Calculated properties

Q: What does DFT (PBE) give for Co$_2$FeMoP$_2$ (P$\bar{6}$2m)?
A: The enthalpy of formation is -0.58 eV per atom.

Task: estimate the PET-MAD-S 1.6 (machine-learned potential) result for ZnGaAlO$_4$ (R3m).
Answer: V/N 10.3 Å³/atom